Simulation summary

compound & space group & functional & Re(ε) at 633 nm & imaginary relative permittivity (2nk) at 633 nm \\
\hline
Cr3Fe3GeAs2 & P-62m & DFT (r2SCAN) & 6.1 & 16 \\
Ni2GaGe2 & Pmmn & DFT (r2SCAN) & -3.2 & 25 \\
LaNi2Au3 & P6/mmm & DFT (r2SCAN) & -9.4 & 18 \\
MgZrPd2Al2 & P-3m1 & DFT (r2SCAN) & -1.1 & 15 \\
Y2Au4Zn3 & Cmce & DFT (r2SCAN) & -11 & 18 \\
PtIn3 & Pnma & DFT (r2SCAN) & -14 & 29 \\
Zn4Ga & C2/m & DFT (r2SCAN) & -19 & 36 \\
CaAu3Ga4 & P4/mmm & DFT (r2SCAN) & -10 & 14 \\
Nb2Mo3 & P4/mmm & DFT (r2SCAN) & -3.8 & 24 \\
MgIrGa5 & P4/mmm & DFT (r2SCAN) & -0.82 & 34 \\
Y2Zn3Sn3 & Pmmm & DFT (r2SCAN) & -14 & 28 \\
MoNi4 & I4/m & DFT (r2SCAN) & 4.4 & 52 \\
CoO2 & Pnnm & r2SCAN+U & 5.6 & 7.3 \\
ScPuSe2 & R-3m & DFT (r2SCAN) & -5.4 & 8.2 \\
Co2TaAl & P4/mmm & DFT (r2SCAN) & 16 & 15 \\
Hf2MoCo & P4/mmm & DFT (r2SCAN) & 2.2 & 19 \\